- bixbyite In2O3, F_O-Zn_In, charge +1, spin 1/2, on the In site with 6 O at a mean 2.19 Å, about C1 symmetry, nucleus: In with 6 O at 2.12 to 2.39 Å, 4.78 Å from the atom with the most spin: r2SCAN on HSE06 geometries (remark: the isotropic part lacks core polarization) isotropic part of the ¹¹⁵In hyperfine interaction -135 MHz, ¹¹⁵In anisotropic HF coupling A_aniso (A∥ = A_iso + 2A_aniso) 1.50 MHz